DFT results

bare Cu(111), surface Cu atom (bonded to H and 9 Cu; 0.1 Å below the adsorbate-free surface's top heavy atom; one of 2 alike) beside the adsorbed product of the step SiH3(NiPr2) → SiH3* + NiPr2*, coverage 1.14 per nm²; r2SCAN+rVV10 (remark: the product may have lower forms); bond length Cu-H: 1.90 Å; shortest bond length Cu-Cu: 2.42 Å; longest bond length Cu-Cu: 2.60 Å